Computed values

Cl12 Ir1 Rb4 Sb1 [P4/mmm, No. 123] was studied in r2SCAN+rVV10, where its site-projected magnetic moment of Ir equals 0.13 Bohr magnetons.